According to r2SCAN, a Nb substitutional on Al in Ta₂AlC in P6₃/mmc, #194 has a μ(Nb) of 0 μ_B, a trace of the relaxation volume tensor of 5.3 Å³, a closest Nb-Ta contact of 2.88 Å and a closest Nb-Al contact of 3.02 Å.